Calculated properties

crystal & method & remark & electron Schottky barrier [eV] & hole Schottky barrier [eV] \\
\hline
NiGe/In$_2$AsP(001) interface & r²SCAN with HSE06 band edges & this method failed a lab check: a barrier's change between two contacts on one III–V crystal; this method failed a lab check: a barrier's change between two nitrides or other such compounds on Si or Ge & -0.0228 & 0.774 \\
I4/mmm TiAl3(001) on F-43m ZnS(100), fit 2 & r²SCAN+rVV10 with HSE06 band edges & this method failed a lab check: a barrier's change between two metals on one substrate & 1.40 & 2.00 \\